formula; symmetry; system; theory; remark; result; experiment
Li2Co2(PO4)(P2O7); P1; element: Li; r2SCAN+U; -; "average Li binding energy 4.81 eV/atom; average potential vs. Li metal for complete Li removal 4.81 V; relative volume increase over the lattice with all lithium extracted -2.3 %; ΔE vs. competing phases (all Li extracted) 94 meV atom⁻¹; average voltage for full Li extraction 4.81 V"; -
Ca2Mn2O5; No. 55; -; r²SCAN; -; "maximum local magnetic moment 3.02 μ_B; μ0M 0.00 T; FM stabilisation energy against the most favourable competing order -132 meV per magnetic atom"; -
TlMnF4; No. 15; -; r2SCAN+rVV10; the magnetic order is undecided; "maximum local magnetic moment 3.24 μ_B; μ0M 0.53 T; FM stabilisation energy against the most favourable competing order 0.0 meV per magnetic atom"; TlMnF4 (phase not stated): ordered moment 3.13 μB (for Mn, 1.34 K, neutron powder diffraction)
Zr8Mo4O15(O2)(PO4)8; No. 1; -; r2SCAN+U; -; "volumetric mass density 3.31 g/cm^3; energy above the lowest-energy combination of other phases 18 meV atom⁻¹"; -
Cs3Co2Fe3O10; No. 122; -; r2SCAN linear response, mean field; -; mean-field Néel temperature T_N from linear-response theory 2256 K; -
ordered Cs0.5K0.5F; No. 227; -; HSE06; -; calculated band gap 7.50 eV; -
Zr6TcSb2; No. 189; -; r²SCAN; -; mean atomic volume 21.8 Å3/atom; -
NaBaGaH6; No. 156; spin-restricted; r²SCAN; -; formation energy per atom -0.27 eV/atom; -
Rb4MnSe3; P63/mmc; -; r²SCAN; -; "volumetric mass density 2.95 g/cm^3; energy above the lowest-energy combination of other phases 141 meV atom⁻¹; cohesive energy of the solid 2.87 eV/atom"; -
Ta2NSe2; P-3m1; -; r2SCAN+rVV10; -; net magnetic moment μ 0.00 μB per atom; -
Li2NiFe2O5; No. 63; element: Fe; r²SCAN; -; "span of ⁵⁷Fe chemical isomer shifts among the iron sites 0.02 mm/s; line separation of the ⁵⁷Fe quadrupole doublet 1.09 mm/s"; -
KPt4As2; No. 166; -; r²SCAN; -; net magnetic moment μ 0.00 μB per atom; -
NaBH4; No. 216; -; PBE; -; calculated band gap 6.51 eV; -
CeCu2In; Fm-3m; -; PBE; -; formation energy per atom -0.25 eV/atom; -
Zr2TiFe3Si3; Ima2; -; r²SCAN; -; net magnetic moment μ 0.00 μB per atom; -
half-Heusler HfPdSn; -; -; r²SCAN; -; "volumetric mass density 10.60 g/cm^3; energy above the lowest-energy combination of other phases -172 meV atom⁻¹; cohesive energy of the solid 5.35 eV/atom"; -
SbOCl5; No. 146; -; r2SCAN+D3; -; volumetric mass density 2.66 g/cm^3; -
hcp FeH; P63/mmc; -; r²SCAN; -; "maximum local magnetic moment 2.49 μ_B; μ0M 2.19 T; absolute spin polarisation at the Fermi level 64 %; FM stabilisation energy against the most favourable competing order 40 meV per magnetic atom"; FeH (ε' (double hcp), P63/mmc): saturation moment per atom 1.1 μB (0 K, approximate, x about 1)
TiO2(B); -; -; r2SCAN+rVV10; -; calculated smallest direct gap 3.41 eV; TiO2 (anatase, I41/amd): smallest direct gap 3.5 eV
Cu4SiAs2P6; No. 2; -; HSE06; -; formation energy per atom -0.15 eV/atom; -
LiCrVF6; No. 150; -; r2SCAN+U; -; formation energy per atom -3.09 eV/atom; -
CoZnH3; No. 221; -; r²SCAN; -; formation energy per atom 0.19 eV/atom; -
RbCuSb2Se2S2; No. 63; -; r2SCAN+rVV10; -; formation energy per atom -0.52 eV/atom; -
TiVAs2; No. 164; double counting: fixed, kelvin: 600; PBEsol+DMFT at 600 K with a fixed double counting; -; smaller of the magnetic-ion shares of the valence and conduction band edge states in DMFT, taken as 0 when no gap exists or a wide band sets it 0.0 %; -